DFT results

Y2Co3NiGe4 in P-4m2
functional: r2SCAN
cell volume per atom: 15.9 Å^3/atom

rhombohedral W$_3$Mo$_3$Al$_2$ (10$\bar{1}$4) surface in R32
functional: r2SCAN
work function: 4.36 eV

Na2GeSeS2 in Cmc21, (100) surface, against: water
functional: HSE06, as a correction to r2SCAN
ionization energy (HSE06): 5.50 eV
electron affinity (EA) from the HSE06 hybrid functional: 2.32 eV

cubic Hf$_6$Zr$_2$N in Fm$\bar{3}$m
functional: r2SCAN
ρ: 11.51 g/cm3
decomposition energy (negative if stable): 97 meV atom⁻¹
cohesive energy per atom: 6.42 eV atom⁻¹
total density of states (TDOS) at E$_F$: 0.95 per eV per atom

tetragonal MgZr$_2$MoN$_4$ in I$\bar{4}$m2
functional: PBEsol
incompressibility: 261 GPa

Ti2CN in Pmma
functional: r2SCAN
total magnetic moment per atom: 0.00 μB per atom

tetragonal ZrTaSi$_2$AsS in P4/nmm
functional: r2SCAN
ρ: 7.26 g/cm3
decomposition energy (negative if stable): 8 meV atom⁻¹
cohesive energy per atom: 5.74 eV atom⁻¹
total density of states (TDOS) at E$_F$: 0.19 per eV per atom

monoclinic NaMn$_2$FeO$_6$ in C2/m
functional: a learned potential, on slabs that it relaxed and DFT didn't
weighted surface energy ⟨γ⟩ from the Wulff construction (slabs optimised with an ML potential, not with DFT): 0.78 J/m²
percentage area of the dominant form in the equilibrium habit, from slabs optimised with a machine-learned interatomic potential and not DFT: 44 %
flatness of the equilibrium crystal shape from slabs relaxed with a machine-learning potential rather than DFT: 2.2
equilibrium crystal shape (ECS) elongation from MLFF-relaxed slabs without DFT relaxation: 1.02
Wulff shape sphericity (MLIP-relaxed slabs, no DFT relaxation): 0.82